At the HSE06 level, AuSrSb (space group P-6m2) (uniaxially strained by +0.8% along [11-20]) shows a N(E) within ~0.2 eV of E_F of 0.090 states/eV per atom, an E_strain of 0.564 meV atom⁻¹ and an applied uniaxial stress (σ > 0 for tension) of 0.833 GPa.

At the HSE06 level, Cs2N3I (space group P4/mbm) (lattice parameters set to Rb2N3I values) shows a calculated min. direct gap of 5.260 eV.

According to PET-MAD-S 1.6 (machine-learned potential), Sr2RuGa (space group R3m) (-0.75% biaxial strain in the (0001) plane) has a volume of 32 Å³ per atom.

At the M06-2X level, lithium iodate (LiIO3) (space group P63) ((0001) in-plane biaxial strain of +1.6%, no out-of-plane cell relaxation) shows a calculated min. direct gap of 8.544 eV.